Simulation summary

- alpha-chromium, (001) facet, 12.7 Å film: r2SCAN (remark: doubtful) magnetic moment 0.5 μ_B/atom